Pd0.5Ir0.5Si (space group Pnma), random alloy / r²SCAN / atomic volume 14.5 Å3/atom
Al3NiC3 (space group R-3m, #166), random substitutional alloy / r²SCAN / atomic volume 11.2 Å3/atom
Hg0.367Ge0.633Te (space group R3m, #160), random substitutional alloy / r2SCAN+rVV10 / atomic volume 27.4 Å3/atom
In2Se2.889O0.111 (space group P61), random alloy / r2SCAN+rVV10 / atomic volume 28.4 Å3/atom
Zr0.625Hf0.375O2 (space group Pbca, #61), random substitutional alloy / r²SCAN / atomic volume 11.2 Å3/atom
Ca2NiRuO6 (space group C2/m, #12) / r²SCAN / atomic volume 11.0 Å3/atom
TlSrSeCl (space group R3m) / r2SCAN+rVV10 / atomic volume 32.0 Å3/atom
Ga1.25V0.75O3 (space group C2/c, #15), random substitutional alloy / r2SCAN+U / atomic volume 9.9 Å3/atom
wolframite-type ScTaO4 / r²SCAN / atomic volume 11.6 Å3/atom
Er1.25Y3.75Si3 (space group P63/mcm, #193), random substitutional alloy / r²SCAN / atomic volume 24.4 Å3/atom
CsHg2PuBr8 (space group P-1, #2) / r2SCAN+rVV10 / atomic volume 35.8 Å3/atom
Li2PoBr6 (space group P-31m) / r2SCAN+rVV10 / atomic volume 28.0 Å3/atom